Calculated properties

Within r²SCAN, Os_Ti at the (0001) I2 stacking fault in titanium (Ti) in P6$_3$/mmc, No. 194 (remark: not checked against measurements; a lower structure may be missing; this method probably overstates the magnetism) is found to have an E$_{seg}$ at the site nearest the fault plane, negative for binding of -0.073 eV and a ΔE$_{seg}$ (most favorable site near the fault, negative = segregation favored) of -0.181 eV.

Within HISS, interstitial O near the interface of Al2O3 on cation-terminated In0.5Ga0.5As(001) (0.7 Å into the In0.5Ga0.5As from interface 2, the lower cation-terminated (001) face of In0.5Ga0.5As against Al2O3, bonded to 1 As + 1 In at charge +2, bonded to 1 Al + 1 Ga + 1 In at charge -2) (remark: one site in one model; includes a wider rearrangement of the stack; the defect moves or rebonds away from this site; not converged with the cell's size; its depth differs with its charge; the same calculation in HSE06 missed its lab check) is found to have an effective correlation energy U (negative for negative-U behavior), charge state 0 of 1.71 eV.

Within r²SCAN, the scandium-vacancy pair (Sc$_{Si}$–V$_{C}$) in 4H-silicon carbide in P6$_3$mc, No. 186 (4H phase, q = -1, C and Si lattice sites with 4 C–Si distances of 1.88–1.90 Å and 4 Si–C distances of 1.88–1.89 Å, respectively) (remark: such values missed their lab check; the ground state's spin is unsure) is found to have a C 1s BE(defective) − BE(pristine), initial state only, 2-atom mean for the lower-valued of 2 kinds of site at 2.6 Å from the defect centre of -1.25 eV, an initial-state C 1s core-level binding energy shift relative to the pristine crystal for an atom 2.6 Å from the defect center (higher value of 2 inequivalent site types at that distance) of -1.14 eV, an initial-state C 1s core-level binding energy shift relative to the pristine crystal for an atom 2.9 Å from the defect center of -0.30 eV, an initial-state C 1s core-level binding energy shift relative to the pristine crystal for an atom 3.0 Å from the defect center of 0.21 eV, an initial-state C 1s core-level binding energy shift relative to the pristine crystal for an atom 3.1 Å from the defect center of 0.20 eV and an initial-state C 1s BE shift vs. the perfect crystal (avg. of 2 atoms, 3.7 Å from defect center) of -0.11 eV.

The magnesium-phosphorus pair (Mg$_{Ga}$–P$_{N}$) in gallium nitride (GaN) (charge 0, spin 1/2, about C3v symmetry, nucleus: Mg with 3 N at 1.99 Å and 1 P at 2.49 Å, part of the defect, 2.49 Å from the atom with the most spin) was studied in HSE06, where its ²⁵Mg quadrupolar coupling constant C$_Q$ equals 23.2 MHz, its η$_Q$ equals 0.00, its Voronoi atomic spin population ρ equals 0.055 electrons, its site-projected net spin of s character (PAW sphere) equals -0.003 electrons, its PAW-sphere p spin population of the atom equals 0.006 electrons and its atomic d spin population ρ$_d$ (PAW sphere) equals 0.007 electrons.

A potassium-on-aluminum substitution in normal spinel magnesium aluminate was studied in HSE06 (remark: a charge may not be stable), where its most positive stable charge equals 2 e.

An In atom (neighbours O at 2.02, 2.05, 2.09 and 2.12 Å; nearest metal Zn at 3.06 Å; 2.63 Å from the defect) at an O vacancy (charge +2; the missing O was bonded to 1 In, 1 Ga and 2 Zn; nearest metals Zn at 2.6 Å, In at 2.6 Å, Ga at 2.7 Å, Zn at 2.8 Å and Ga at 3.2 Å) in amorphous oxide with a metal composition of In:Ga:Zn = 1:1:4 was studied in HSE06 on r²SCAN geometries (remark: such values missed their lab check, which had only other elements; a learned potential made the glass), where its quadrupole coupling constant C_Q of ¹¹⁵In equals 287 MHz and its asymmetry parameter η of the electric field gradient tensor equals 0.38.

Within HSE06 (relaxed in HSE06), F_O in amorphous In-Ga oxide (In:Ga = 3:1) (O site, d(Ga–O) = 1.93, 1.93 Å and d(In–O) = 2.13 Å in the defect-free cell) (remark: a learned potential made the glass; not checked against measurements; one site in one model) is found to have a Fermi level, counted upwards from the conduction band minimum, at which the ion takes two electrons and parts into a neutral O vacancy and a distant ion (charge +1) of 0.76 eV.

Within r²SCAN, a Ga atom (bonded to 4 O; 3.46 Å from the defect) at an O vacancy (charge 0; the missing O was bonded to 4 Ga; nearest metals Ga at 1.2 Å, Ga at 1.7 Å, Ga at 2.2 Å, Ga at 2.5 Å and Ga at 3.5 Å) in Ga$_2$O$_3$ (amorphous) (remark: such values missed their lab check; a learned potential made the glass; the sign means little, as η is near 1) is found to have a quadrupole interaction constant C_Q of the ⁷¹Ga nucleus of -8.6 MHz and an asymmetry parameter η of the electric field gradient tensor of 0.91.

t-phase Hf$_{0.5}$Zr$_{0.5}$O$_2$ (P42/nmc) with 6.25% Ba (cation-site basis) and 3.12% compensating O vacancies (O-site basis) (epitaxial constraint: polar phase (111), biaxial strain 0%, orientation of lowest energy for this phase, 1 SQS, Hf$_{15}$Zr$_{15}$Ba$_2$O$_{62}$) was studied in r²SCAN+rVV10 (remark: the tetragonal cell is distorted, and is tetragonal only on average), where its mean Ba charge state from Bader partitioning, positive for electron loss equals 1.55 e, its mean Hf charge state from Bader partitioning, positive for electron loss equals 2.73 e, its mean Zr charge state from Bader partitioning, positive for electron loss equals 2.69 e and its mean O charge state from Bader partitioning, positive for electron loss equals -1.36 e.

Within binary-encounter-Bethe (BEB) theory on G0W0 levels//ωB97X-D3(BJ), gaseous AsOBr (name: bromooxoarsenic) (remark: not checked against measurements) is found to have an electron energy at the ionization cross section maximum of 69 eV.

The band of the twist of SiH2 bonded to Cl and Sn (one mode per cell) at the reacting site after the step SiH2Cl2(g) → SiH2Cl* + Cl* (at the two atoms of one dimer (bare Si and bare Sn)) on otherwise H-terminated Si(001)-2×1 (2.4 nm² surface cell) was studied in r²SCAN+rVV10 (remark: not checked against measurements; the product may have lower forms), where its per-cell infrared absorption intensity for light polarized normal to the surface equals 0.7 km/mol.

Within rev-vdW-DF2, the band of the O-H stretch of hydrogen-bonded OH bonded to Si (one mode per cell) at the reacting site after the step Hf-O-H* + TiCl4 → Hf-O-TiCl3* + HCl (earlier: HfCl4 binds at O-H and loses Cl as HCl, then H2O replaces the grafted group's Cl with OH, releasing HCl (three times)) on α-cristobalite SiO$_2$(101) surface with 4.9 single silanol groups per nm² (1.6 nm² surface cell) (remark: not checked against measurements; the product may have lower forms) is found to have a per-cell infrared absorption intensity for light polarized normal to the surface of 140 km/mol.